Computed values

DFT-r2SCAN run on trigonal Bi2 Ca1 Mg2(10-11) surface (P-3m1, #164) finished: specific surface energy = 0.41 J/m²
DFT-r2SCAN run on trigonal Ag4 Li5 Sb3(2-1-11) surface (P31m, #157) finished: specific surface energy = 0.50 J/m²
r²SCAN+rVV10 run on trigonal In11 N12 Y1(10-10) surface (P3m1, #156) finished: specific surface energy = 1.71 J/m²
r²SCAN+rVV10 run on triclinic Cl1 F8 P1(1 -1 0) surface (P-1, #2) finished: specific surface energy = 0.15 J/m²
DFT-r2SCAN run on monoclinic Be5 H1 O5(0 1 0) surface (Cm, #8) finished: specific surface energy = 0.74 J/m²
r²SCAN+rVV10 run on orthorhombic La2 N3 Ru1(0 1 1) surface (Immm, #71) finished: specific surface energy = 1.58 J/m²
DFT-r2SCAN run on MgAgSb (I-4c2), (310) surface finished: specific surface energy = 0.63 J/m²
DFT-r2SCAN run on trigonal C1 N3 Zr4(01-11) surface (P3m1, #156) finished: specific surface energy = 2.14 J/m²
r²SCAN+rVV10 run on trigonal B1 H2 P1(11-20) surface (P3m1, #156) finished: specific surface energy = 1.31 J/m²
DFT-r2SCAN run on tetragonal dititanium carbide(3 1 0) surface (P42/mnm, #136) finished: specific surface energy = 2.54 J/m²
r²SCAN+rVV10 run on calcium-ferrite-type CaCo2O4(3 0 2) surface, without spin polarization finished: specific surface energy = 2.36 J/m²
DFT-r2SCAN run on NaScTi7O16 (Pmm2), (001) surface (remark: may be polar) finished: specific surface energy = 0.45 J/m²